Computed values

tetragonal Al₄Co₃Rh in P4/mmm, Ru on the Rh site, 1 in every 4 substituted by LAK (remark: doubtful: it includes the strain energy of another functional's geometry) -> energy of substitution 0.38 eV
Fe₄Ni₅Pd₄, slab cut parallel to the (100) plane, thickness: approx. 9 Å, indexing: ordered cell by HISS -> max. atomic spin moment m_s 3.501 μ_B